Calculated properties

Calculations on the 17 O atoms (those within 4 Å of the defect) at an O vacancy holding one H (charge -1; as H on metal; the missing O was bonded to 2 In and 1 Zn; nearest metals In at 1.8 Å, In at 1.8 Å, Zn at 2.0 Å, Ga at 3.0 Å and Ga at 3.4 Å) in amorphous InGaZnO4 generated with a cooling rate of 3 K/ps with DFT-r2SCAN (remark: not checked against measurements; a learned potential made the glass; metals trap two of the electrons, and in HSE06 such forms are almost never as stable as charge +1; without the cell's charged background, about 0.2 eV higher per unit of positive charge) yield a mean O 1s ΔBE (initial state, same atoms, defective minus defect-free) of -0.04 eV.